First-principles data

| Crystal | Case | Theory | Remark | Result |
|---|---|---|---|---|
| trifluoroacetylacetone (enol) adsorbed on fluorinated monoclinic HfO2(-111), with 18.3 F per nm² | not dissociated, surface concentration 0.76E14 cm-2 | r2SCAN+rVV10 | the surface is metastable, as it has a lower form; a bond of the surface opens | shortest O-Hf bond length between adsorbate and surface 2.08 Å; closest H···F hydrogen-bonding contact, adsorbate O-H as donor 1.73 Å; maximum change in O–H bond length upon adsorption -0.043 Å; largest Δd(C-C) on adsorption -0.014 Å; maximum change in C–O bond length upon adsorption 0.011 Å |
| strontium-doped Hf0.5Zr0.5O2 in the polar Pca2_1 phase, Sr on 6.25% of cation sites with compensating V_O on 3.12% of O sites | biaxially strained (-2%) (001) film, one Hf15Zr15Sr2O62 special quasi-random supercell, monodomain state, direction 1 the long axis and direction 3 the polar axis, with P measured from fluorite | DFT-r2SCAN | not checked against measurements; functionals disagree widely | piezoelectric stress constant e33 -0.79 C/m2 |
| wet-etch step in which aqueous NH2O⁻ breaks the Si-H bond in silicon native oxide (modeled as the cluster Si(OSiH3)3-H) | associative attack at 1 molar etchant, with 3 more water molecules included explicitly | LC-ωPBE-D3(BJ)/SMD//B3LYP-D4 | this method missed its lab check | activation free energy at 25 °C (largest rise from the reactants or any earlier minimum) 50.2 kJ/mol; log10 of the pseudo-first-order Eyring rate constant per bond in s⁻¹ at 25 °C and 1 mol/L etchant 4.0 |
| amorphous In-Ga-Zn oxide (In:Ga:Zn = 1:3:2) | O atom (bonded to 1 In, 1 Ga and 1 Zn; 3.80 Å from the defect) at an O vacancy holding one H (charge +1; as H on metal; the missing O was bonded to 2 Ga and 1 Zn; nearest metals Ga at 1.7 Å, Zn at 1.9 Å, Ga at 2.1 Å, Ga at 2.9 Å and In at 3.5 Å) | DFT-r2SCAN | such values missed their lab check; a learned potential made the glass | ¹⁷O quadrupolar coupling constant C_Q 4.35 MHz; quadrupole asymmetry parameter η 0.73 |
| amorphous In-Zn oxide (In:Zn = 1:3) | O vacancy (charge +1; the missing O was bonded to 1 In and 3 Zn; nearest metals In at 1.9 Å, Zn at 2.0 Å, Zn at 2.1 Å, Zn at 2.3 Å and Zn at 3.4 Å) | HSE06 on r2SCAN geometries | not checked against measurements; a learned potential made the glass; it may ionize in a larger cell; this form is never the stable one in HSE06 | root-mean-square width of the entire electron spin resonance spectrum arising from indium, gallium and hydrogen hyperfine interactions 353.6 mT; residual In, Ga and H hyperfine-induced ESR width without the dominant nucleus (SD of the full spectrum about its centre) 14.8 mT; participation ratio P of the spin distribution (~150-atom cell, whole cell = 1) 0.049 |
| bare Mo(110) surface | reaction Mo(NtBu)2(NMe2)2 → Mo(NtBu)2(NMe2)* + NMe2* (Mo(NtBu)2(NMe2)2 = bis(tert-butylimido)bis(dimethylamido)molybdenum) at a full inhibitor layer of acetylacetone (enol) (bound by Hacac → C5H7O2* + ½ H2; 3.3 per nm²), less one molecule per cell,, lateral cell area 1.54 nm², under 10 Pa of gas | transition-state theory on r2SCAN+rVV10 | not checked against measurements; a product has no bond to the surface, and might desorb; with estimated vibrations | base-10 logarithm of the reverse rate coefficient in s⁻¹ at 250 °C -0.6 |
| low-density a-InGaZnO4 model with ρ = 4.75 g·cm⁻³ | O atom (bonded to 2 In and 2 Zn; 2.73 Å from the defect) at an O vacancy holding two H (charge +2; as one H on metal and a hydroxyl; the missing O was bonded to 1 In and 3 Zn; nearest metals Zn at 1.9 Å, In at 1.9 Å, Zn at 2.0 Å, Zn at 3.1 Å and Zn at 3.2 Å) | HSE06 on r2SCAN geometries | such values missed their lab check; a learned potential made the glass | ¹⁷O quadrupolar coupling constant C_Q 2.53 MHz |
| dried a-SiO2 slab with a free OH coverage of 1.4 nm⁻² and strained Si exposed at the surface | C atom (bonded to H, O and 2 C) of intact adsorbed AlMe2(OiPr), adsorbate coverage of 0.69 per nm² | r2SCAN on r2SCAN+rVV10 geometries | one small patch, and a learned potential made the glass; the surface is metastable, as it has a lower form; at best metastable, as a reacted form is lower | ground-state Bader charge of C 0.38 e; Bader charge on C in the core-hole state, including the charge of the hole -0.61 e; adsorbate Bader electron gain in the core-hole state (overstates charge transfer) 0.11 |
| the gas-phase dissociation Ga(OEt) → Ga + OEt | - | r2SCAN-D4//ωB97X-D3(BJ) | not checked against measurements; a structure keeps a stray imaginary mode | bond dissociation energy at 0 K 3.92 eV |
| NH3* adlayer on hexagonal MoSi2(10-11) (Si termination) | supercell area of 1.07 nm² | rev-vdW-DF2 | at best metastable in rev-vdW-DF2 | work function at an adsorbate density of 3.7 nm⁻² 2.44 eV; layer-averaged Bader charge of the adsorbates at a surface density of 3.7 nm⁻² -0.08 e |
| bare α-Al2O3(0001) | surface Al atom (bonded to H and 3 O; 0.5 Å above the adsorbate-free surface's top heavy atom) beside reacted SiH3(NiPr2) (split into C6H16NSi (on Al and O) and H (on Al)), coverage 0.73 per nm² | r2SCAN on r2SCAN+rVV10 geometries | other products may be lower | ground-state Bader charge of Al 2.42 e; Bader charge on Al in the core-hole state, including the charge of the hole 2.77 e |
| aqueous half-reaction [Ir(NH3)6]⁴⁺ + e⁻ ⇌ [Ir(NH3)6]³⁺ | - | PBE0-D3(BJ)/SMD//B3LYP-D4 with no outer waters and a literature proton hydration energy | the same calculation in ωB97M-V/SMD missed its lab check; the method's mean absolute error on like measurements is 0.38 V | standard redox potential (vs. SHE) 2.86 V |